Computed values

| formula | space group | method | remark | bulk modulus [GPa] |
|---|---|---|---|---|
| Ba2Rh intermetallic | P-3m1 | HSE | - | 11 |
| IrIn2 intermetallic | I4/mcm | PET-OMat-S (machine-learned potential) | - | 87 |
| magnesium niobium oxide Mg3Nb2O8 | C2/m | MACE-MPA-0 (machine-learned potential) | - | 104 |
| Co4Ti3Mn intermetallic | Im-3m | PET-OMat-S (machine-learned potential) | - | 150 |
| cesium rubidium lead iodide CsRbPb2I6 | Pmn21 | PET-OMat-S+D3(BJ) (machine-learned potential) | - | 14 |
| cesium rubidium gold bromide Cs2Rb2AuBr3 | Cmmm | PET-OMat-S (machine-learned potential) | - | 10 |
| In2Ga4AlN7 | Imm2 | PET-OMAD-S+D3(BJ) (machine-learned potential) | - | 173 |
| TaS2IBr | P-1 | rVV10 | - | 26 |
| copper carbide Cu2C | Fm-3m | LDA | - | 220 |
| ordered Sn0.6Si0.4 | I41/amd | MACE-MPA-0 (machine-learned potential) | - | 55 |
| Nb6RuSn intermetallic | Pm-3 | GGA-PBEsol | - | 199 |
| Y2ZnAl3 intermetallic | P3m1 | PET-OMAD-S (machine-learned potential) | - | 72 |
| ordered Al0.8Ga0.2 | I4/m | HSE | - | 76 |
| ScTa3Nb4 intermetallic | P4/mmm | GGA-PBEsol | - | 163 |
| B11 TiAu | P4/nmm | PET-OMAD-S (machine-learned potential) | - | 150 |
| SrMgAsO4F | C2/c | GGA-PBEsol | - | 86 |
| CaRuCoAs2 | I-4m2 | MACE-MPA-0 (machine-learned potential) | doubtful: it relaxed to a cell whose proportions differ from the given one's by over 8% | 66 |
| NiSn2 intermetallic | Fm-3m | GGA-PBEsol | - | 96 |
| SrLaPSe | R3m | GGA-PBEsol | - | 58 |
| ScAg5 | F-43m | SevenNet-0 (machine-learned potential) | - | 90 |
| ordered Mg0.25Hg0.75Se | P-43m | PET-OMAD-S (machine-learned potential) | - | 49 |
| BaSrMg2SiGe | Imm2 | GGA-PBEsol | - | 40 |
| gallium aluminum arsenide Ga3Al4As7 | I-4m2 | GGA-PBEsol | - | 71 |
| calcium indium aluminum chloride CaInAlCl6 | P312 | HISS | - | 18 |